At the r²SCAN level, Mg on Cu's site next to Na on Cu's site in Cu2O in Pn-3m (charge +1) (remark: such values missed their lab check) shows a ΔE_B(O 1s) relative to the perfect crystal (initial state, mean of 2 atoms 1.7 Å from the defect centre) of 0.20 eV, a ΔE_B(O 1s) relative to the perfect crystal (initial state, mean of 2 atoms 2.5 Å from the defect centre) of -0.03 eV, an initial-state O 1s core-level binding-energy shift relative to the perfect crystal (single atom 4.1 Å from the defect center, lower value of the 2 inequivalent sites at that distance) of 0.32 eV and an initial-state O 1s core-level binding energy shift relative to the pristine crystal for an atom 4.1 Å from the defect center (higher value of 2 inequivalent site types at that distance) of 0.38 eV. At the HSE06 level, an As substitutional on Al (AsAl) in wurtzite AlN in P6₃mc, #186 (net spin 1 μB at charge -3 and 0 μB at charge -4) (remark: one charge is never the lowest (negative U); an unsure charge correction; such values missed their lab check) shows a lattice relaxation energy in charge state -3, starting from the relaxed structure of charge state -4 of 0.85 eV, a S (q = -3, from the q = -4 geometry) of 17, an effective vibrational energy ħΩ of the charge -3 state along the -3/-4 configuration coordinate of 44 meV, a lattice relaxation energy in charge state -4, starting from the relaxed structure of charge state -3 of 0.94 eV, a S (q = -4, from the q = -3 geometry) of 18 and an effective vibrational energy ħΩ of the charge -4 state along the -3/-4 configuration coordinate of 45 meV. At the LAK on r2SCAN geometries level, an O atom (bonded to 4 In; 3.24 Å from the defect) at interstitial H (charge -1; as H on metal; nearest metals In at 1.8 Å, In at 1.9 Å, In at 3.0 Å, In at 3.1 Å and In at 3.1 Å) in a-InGaO (In:Ga = 3:1) (remark: such values missed their lab check; a learned potential made the glass; usually not the lowest form at this charge) shows a ¹⁷O quadrupole coupling C_Q (eQV_zz/h) of -1.55 MHz. According to LDA, GaN, layered hexagonal, buckling suppressed by constraint, In dopant on 16.7% of cation sites (clamped to the wurtzite phase's (0001) plane at -3% biaxial strain, one quasi-random Ga40In8N48 cell) (remark: not checked against measurements) has an a lattice parameter of 3.114 angstrom and a unit-cell edge c of 5.937 angstrom.